| Crystal | Space group | Method | Theoretical minimum direct energy gap [eV] |
|---|---|---|---|
| La$_2$YSc$_3$O$_9$ | P-3m1, trigonal | vdW-DF-C09 | 2.682 |